First-principles data

gas-phase dissociation AlF3(py) → AlF2(py) + F, py: pyridine; PBE0-D3(BJ)//ωB97X-D3(BJ) (remark: not checked against measurements); BDE at 0 K 6.87 eV
gas-phase dissociation GeH2(tBu) → GeH(tBu) + H; CCSD(T)//ωB97X-D3(BJ) (remark: not checked against measurements); BDE at 0 K 2.43 eV
gas-phase dissociation dmbd → CH3CCH2 + CH3CCH2, parent molecule: 2,3-dimethyl-1,3-butadiene; CCSD(T)//ωB97X-D3(BJ) (remark: not checked against measurements); BDE at 0 K 4.67 eV
the gas-phase dissociation WCp(CO)(NO) → WCp(NO) + CO; B2GP-PLYP-D3(BJ)//ωB97X-D3(BJ) (remark: not checked against measurements; the double hybrid and the other functionals disagree; a ground state's spin is unsure); BDE at 0 K 3.29 eV
gas-phase dissociation RhCp(CO)(PF3) → Rh(CO)(PF3) + Cp; PBE0-D3(BJ)//ωB97X-D3(BJ) (remark: not checked against measurements); BDE at 0 K 3.74 eV
SnF₂Cl → SnF₂ + Cl (gas phase); r²SCAN-D4//ωB97X-D3(BJ) (remark: not checked against measurements); BDE at 0 K 1.77 eV
the gas-phase dissociation POCl2 → POCl + Cl; CCSD(T)//ωB97X-D3(BJ) (remark: not checked against measurements); BDE at 0 K 1.53 eV
gas-phase dissociation TaCl4(OPh) → TaCl3(OPh) + Cl; r²SCAN-D4//ωB97X-D3(BJ) (remark: not checked against measurements); BDE at 0 K 4.03 eV
the gas-phase dissociation AlH3(NEtMe2) → AlH2(NEtMe2) + H; ωB97M-V//ωB97X-D3(BJ) (remark: not checked against measurements); BDE at 0 K 3.86 eV
the gas-phase dissociation OiPr → MeCHO + CH3, parent molecule: isopropoxyl radical; CCSD(T)//ωB97X-D3(BJ) (remark: not checked against measurements); BDE at 0 K 0.21 eV
CH₂=CF(g) dissociating to CH₂C(g) and F(g), parent molecule: 1-fluorovinyl radical; PBE0-D3(BJ)//ωB97X-D3(BJ) (remark: not checked against measurements); BDE at 0 K 4.16 eV
splitting of HCl(g) into atomic chlorine and atomic hydrogen; PBE0-D3(BJ)//ωB97X-D3(BJ) (remark: not checked against measurements); BDE at 0 K 4.30 eV
AsHCl₂ → AsHCl + Cl (gas phase); PBE0-D3(BJ)//ωB97X-D3(BJ) (remark: not checked against measurements); BDE at 0 K 3.17 eV
bond scission in a free Rh(CO)(PF₃) molecule to form Rh(CO) and PF₃; CCSD(T)//ωB97X-D3(BJ) (remark: not checked against measurements; some of this molecule's thresholds have a large triples correction); BDE at 0 K 1.57 eV
the gas-phase dissociation [CuBr]2 → CuBr + CuBr; r²SCAN-D4//ωB97X-D3(BJ) (remark: not checked against measurements); BDE at 0 K 2.47 eV
the gas-phase dissociation CuEt → Cu + C2H5; PBE0-D3(BJ)//ωB97X-D3(BJ) (remark: not checked against measurements); BDE at 0 K 2.05 eV